DFT results

## wurtzite AlN, V_Al–B_Al, charge -2, spin 1/2, about C1 symmetry, nucleus: Al with 4 N at 1.87 to 1.95 Å, 1.95 Å from the atom with the most spin
PBEsol on HSE06 geometries results
e²qQ/h of ²⁷Al: 5.33 MHz
Voronoi spin population of the atom: 0.004 electrons

## theta-Al2O3 (space group C2/m), vacancy of O, charge +1, spin 1/2, on the O site with 3 Al at a mean 1.83 Å, about Cs symmetry, nucleus: Al with 5 O at 1.84 to 1.97 Å, 3.43 Å from the atom with the most spin, mean of 2 alike
HSE06 hybrid DFT results
remark: this charge is never the stable one
e²qQ/h of ²⁷Al: 8.37 MHz
asymmetry of the EFG tensor: 0.39
Voronoi spin population of the atom: 0.121 electrons
site-projected net spin of s character (PAW sphere): 0.005 electrons
integrated p spin density inside the atomic PAW sphere: 0.011 electrons
d-orbital spin population in the atom's PAW sphere: 0.006 electrons